Simulation summary

Calculations on U₃MnRb₂O₁₁ [#167] (at 300 K) with r2SCAN+U yield a frequency below which phonons contribute 50% of κL in 100 nm grains of 53 cm-1 and a frequency below which phonons contribute 90% of κL in 100 nm grains of 487 cm-1.

Calculations on PdSrTeO₆ [#149] with r2SCAN yield an average on-site force constant of Sr of 99 N/m, an average on-site force constant of Pd of 630 N/m, an average on-site force constant of Te of 695 N/m and an average on-site force constant of O of 235 N/m.

With r2SCAN, we obtain for VSmO₄ [#141] (remark: 4f levels left out) an energy above the convex hull of 0.0 meV/atom and a theoretical density of 5.23 g/cm³.

With r2SCAN, we obtain for ScGdS₃ [#62] a vibrational free energy at 50 K of 37 meV/atom, a vibrational free energy at 100 K of 34 meV/atom, a vibrational free energy at 200 K of 17 meV/atom, a vibrational free energy at 298 K of -9 meV/atom, a vibrational free energy at 600 K of -132 meV/atom and a vibrational free energy at 1000 K of -355 meV/atom.

Calculations on holes in Sr2GeF8 [C2/m] with r2SCAN+SOC yield a thermoelectric power (TEP) at 300 K with doping of 1e+18 per cubic centimetre of 735 uV/K, a thermoelectric power (TEP) at 300 K with doping of 1e+19 per cubic centimetre of 536 uV/K, a thermoelectric power (TEP) at 300 K with doping of 1e+20 per cubic centimetre of 337 uV/K and a thermoelectric power (TEP) at 300 K with doping of 1e+21 per cubic centimetre of 125 uV/K.

With r2SCAN, we obtain for FeMnTaGe [#216] a frequency of the highest phonon mode of 350 cm-1, a highest zone-centre LO frequency of 348 cm-1, an average phonon frequency of 219 cm-1, a Debye temperature ΘD based on the mean phonon frequency ⟨ω⟩ of 421 K, a width of the largest phonon bandgap of 0 cm-1 and a ZPE of 40.8 meV/atom.

Calculations on ZnYAsO [#129] with r2SCAN yield a mean vibrational wavenumber of the Y sublattice of 168 cm-1, a mean vibrational wavenumber of the Zn sublattice of 136 cm-1, a mean vibrational wavenumber of the As sublattice of 151 cm-1 and a mean vibrational wavenumber of the O sublattice of 418 cm-1.

With r2SCAN+U, we obtain for MnZnF₆ [#163] (at 600 K) an a-axis lattice thermal conductivity of 2.3 W m-1 K-1, a κph ∥ b of 2.3 W m-1 K-1 and a κ_lat (c axis) of 3.0 W m-1 K-1.